1. Ru(0001) with one hcp-bound O atom per four top-layer Ru atoms (2×2 periodicity), Br atom (bonded to 3 Ru of the surface) of reacted TiBr4 (split into Br3Ti (on O and Ru) and Br (on Ru)), adsorption density 0.99 nm⁻²: r2SCAN ΔSCF on r2SCAN+rVV10 geometries (remark: its lab check passed, but had no case like this; other products may be lower) Br 3d5/2 core-level binding energy relative to E$_{F}$ (calibrated against one experimental peak) 69.14 eV
2. clean Co(0001) surface, Br atom (bonded to Hf, and to Co of the surface; one of 2 alike) of intact adsorbed HfBr4, adsorption density 1.19 nm⁻²: PBEsol ΔSCF on r2SCAN+rVV10 geometries (remark: its lab check passed, but had no case like this) Br 3d5/2 core-level binding energy relative to E$_{F}$ (calibrated against one experimental peak) 68.99 eV
3. α-cristobalite SiO2(101) with 4.9 single silanols per nm², Br atom (bonded to Ta; Br-Ta 2.48 Å; one of 4 alike) of intact adsorbed TaBr5, coverage 0.61 per nm²: HSE06 ΔSCF on r2SCAN+rVV10 geometries (remark: its lab check passed, but had no case like this) Br 3d5/2 core ionization energy (relative to the vacuum level of the surface with no adsorbate, calibrated using one experimental peak) 74.66 eV
4. β-Si$_{3}$N$_{4}$(0001) carrying 6.0 F nm⁻² and 6.0 NH nm⁻², Br atom (bonded to Hf; one of 4 alike) of intact adsorbed HfBr4, adsorption density 0.67 nm⁻²: HSE06 ΔSCF on r2SCAN+rVV10 geometries (remark: its lab check passed, but had no case like this) Br 3d5/2 core ionization energy (relative to the vacuum level of the surface with no adsorbate, calibrated using one experimental peak) 74.88 eV
5. clean Mo(110) surface, Br atom (in BrSi; bonded to Si) of reacted SiBr4 (split into BrSi (on Mo) and 3 × Br (on Mo)), adsorption density 0.89 nm⁻²: PBEsol ΔSCF on r2SCAN+rVV10 geometries (remark: its lab check passed, but had no case like this; other products may be lower; a charge-transfer final state, so the main line may lie higher) Br 3d5/2 core-level binding energy relative to E$_{F}$ (calibrated against one experimental peak) 69.01 eV
6. bare (-111) surface of monoclinic HfO$_{2}$, Br atom (in Br3Si; bonded to Si) of reacted SiBr4 (split into Br3Si (on Hf and O) and Br (on Hf)), adsorption density 0.76 nm⁻²: HSE06 ΔSCF on r2SCAN+rVV10 geometries (remark: its lab check passed, but had no case like this; other products may be lower) Br 3d5/2 core ionization energy (relative to the vacuum level of the surface with no adsorbate, calibrated using one experimental peak) 75.95 eV